Formula, Symmetry, System, Functional, Remark, Result
Ti₄TaC₅, I4/m, -, DFT-PBEsol, without LO-TO splitting, highest-frequency Γ mode without LO–TO splitting 706 cm⁻¹
GaAu₅Ba₂, I4mm, "(100) face, 16.3 Å thick film", r²SCAN+SOC, doubtful, density of states within about 0.2 eV of the Fermi energy 0.332 states/eV per atom
Cu₃Pt₂Mo₃, P4̄m2, "Mo_{Cu} (q = 0) (next to 4 Cu, 4 Mo and 4 Pt), calculated in a cell of 32 atoms", r²SCAN-L, -, density of states within about 0.4 eV of the Fermi energy 0.640 states/eV per atom
Na₂CsF₃, Immm, "(010) face, 6.9 Å thick film", DFT-HSE06, -, theoretical bandgap energy 6.4 eV
CuK₅Sb₂, R3̄m, "(101̄0) face, 8.5 Å thick film", DFT-PBEsol, -, mean nearest-neighbor separation 3.005 angstrom; height difference between the highest and lowest nuclei in the film 9.215 angstrom; closest atom–atom distance 2.391 angstrom
L12 InPt₃, Pm3̄m, "(311) face, 6.0 Å thick film", DFT-r2SCAN, -, E_vac − E_F 4.9 eV
AlInZrHf, P4mm, "Cd_{In}, 1-in-8 replacement", DFT-r2SCAN, -, a 3.046 angstrom; cell length c 8.721 angstrom; mean dopant–neighbour distance over the 12 closest atoms 3.131 angstrom; relative change in volume per atom -0.150 %
zinc-blende cadmium selenide, F4̄3m, "Te_{Cd}, 12.5% Te substitution", DFT-r2SCAN, -, theoretical highest occupied to lowest unoccupied eigenvalue gap 0.130 eV
Sn₃Cr₆NbGe₃, P3m1, -, MACE-MPA-0 (machine-learned potential), -, VRH shear modulus G 45.39 GPa; isotropic Young's modulus in the Voigt–Reuss–Hill (VRH) scheme 121.9 GPa; highest Γ-point phonon frequency of the simulation cell 242.5 cm⁻¹; Poisson's ratio (Hill) 0.343; polycrystalline P-wave velocity 4.825 km s⁻¹; aggregate shear-wave velocity V_S 2.361 km s⁻¹
ordered Zr₀.₄Ti₀.₆C, Immm, "(001) face, 7.9 Å thick film", DFT-HSE06, -, density of states within about 0.2 eV of the Fermi energy 0.200 states/eV per atom
ordered MgSe₀.₂₅Te₀.₇₅, R3m, "(112̄0) face, 8.9 Å thick film", DFT-HSE06, -, theoretical bandgap energy 3.3 eV
LiKS, P6₃/mmc, "(112̄0) face, 6.2 Å thick film", DFT-r2SCAN, -, theoretical E_g^dir 2.692 eV
L21 Co₂MnSi, -, "Pd_{Si}, 1-in-8 replacement", DFT-r2SCAN, -, a 5.621 angstrom; mean dopant–neighbour distance over the 8 closest atoms 2.492 angstrom; relative change in volume per atom 1.933 %
Al₈CuRu₃, Immm, -, DFT-r2SCAN, -, density of states within about 0.4 eV of the Fermi energy 0.228 states/eV per atom
Mg₂K₂AsSb, P4mm, -, r²SCAN+SOC, -, mean atomic volume 29 Å³ per atom
Lu₂Ba₂O₅, P4/mmm, "Zr_{Lu}, 1-in-8 replacement", ωB97X, -, theoretical highest occupied to lowest unoccupied eigenvalue gap 4.777 eV; net magnetic moment of the simulation cell (spin only) 1 μB; maximum local spin moment 0.084 μB